First-principles data

Crystal	Space group	System	Method	Remark	Calculated energy gap [eV]	expt.
AuZnAs	P6<sub>3</sub>mc	-	hybrid DFT (HSE06)	-	0.0	-
Bi5As4Se	Immm	on the lattice of Bi5As4Te	r2SCAN-L	-	0.0	-
EuCd	Pnma	-	HSE12s	doubtful: it relaxed to a cell whose proportions differ from the given one's by over 8%	0.0	-
Rb<sub>2</sub>Cd<sub>2</sub>PAs	P3m1	-	HSE12s	-	0.3	-
GaAl<sub>5</sub>P<sub>5</sub>As	P3m1	-	DFT (r2SCAN)	-	1.6	-
C<sub>20</sub>H<sub>14</sub>N<sub>2</sub>S<sub>6</sub>	P2<sub>1</sub>/c	pressure: 3 GPa	r2SCAN+D3(BJ)-ATM	doubtful: the cell isn't fully relaxed	0.7	-
Zn<sub>3</sub>P<sub>2</sub>O<sub>8</sub>	P-1	-2.25% strain along [010], no Poisson relaxation	GW (G0W0@r2SCAN)	doubtful: the pseudopotential, basis or grid may have caused an error	6.2	-
LaNbS<sub>4</sub>	I4<sub>1</sub>/a	-	hybrid DFT (HSE06)	-	2.1	-
C<sub>8</sub>H<sub>8</sub>N<sub>18</sub>O<sub>8</sub>	P-1	+1% biaxial strain parallel to (001)	HSE06+D3	-	2.9	-
Zn<sub>2</sub>HgSe<sub>2</sub>Te	Cm	-	optB88-vdW	-	0.3	-
MgCl2	-	sheet	DFT-PBEsol	-	6.0	-
chalcopyrite AgGaS<sub>2</sub>	-	-	vdW-DF-C09	-	1.0	band gap 2.73 eV (direct)
WMoO<sub>6</sub>	P4/nmm	-	DFT (LDA)	doubtful: the gap is so narrow that the bands may be crossed or inverted	0.1	-
C<sub>10</sub>H<sub>16</sub>N<sub>2</sub>O<sub>8</sub>Pd	P1	pressure: 1.5 GPa	evGW0@PBEsol	-	5.6	-
CSe<sub>2</sub>	Cmce	-	DD-r2SCANH	-	4.3	-
Sn<sub>6</sub>S<sub>5</sub>	C2/m	in the Pb<sub>6</sub>S<sub>5</sub> lattice	hybrid DFT (HSE06)	-	0.0	-
cubic perovskite CsPbF<sub>3</sub>	-	-	DFT (LDA)	-	2.2	-
CrWN<sub>2</sub>	Cm	-2.25% biaxial strain parallel to (001)	hybrid DFT (HSE06)	-	0.0	-
VPt<sub>4</sub>S<sub>6</sub>Se<sub>4</sub>	P3m1	-	rev-vdW-DF2	-	0.0	-
C<sub>13</sub>H<sub>6</sub>F<sub>4</sub>O<sub>4</sub>S	P2<sub>1</sub>2<sub>1</sub>2<sub>1</sub>	-	DD-RSH-CAM	-	5.4	-
ScPd<sub>8</sub>	I4/mmm	-	hybrid DFT (HSE06)	-	0.0	-
SbPbF<sub>7</sub>	P-1	-	HISS	-	6.2	-
CoPd<sub>2</sub>Ge<sub>4</sub>	C2/m	-	DFT-PBEsol	-	0.0	-
GaTlBi<sub>2</sub>	Ama2	-	hybrid DFT (HSE06)	-	0.0	-